Calculated properties

When Sr₂MnHfO₆ (space group C2/m, No. 12) is calculated with r²SCAN+U, the width of the largest phonon bandgap is 111 cm⁻¹.
When MnZr₂TaO₈ (space group C2/m, No. 12) is calculated with r²SCAN+U, the width of the largest phonon bandgap is 41 cm⁻¹.
When Ba2PrRuO6 (space group C2/m) is calculated with r²SCAN, the width of the largest phonon bandgap is 102 cm⁻¹.
When CuGaTeSe (space group R3m, No. 160) is calculated with r²SCAN+rVV10, the width of the largest phonon bandgap is 7 cm⁻¹.
We ran r²SCAN on Ca2AgRuO6 (space group R3) and found that its width of the largest phonon bandgap is 18 cm⁻¹.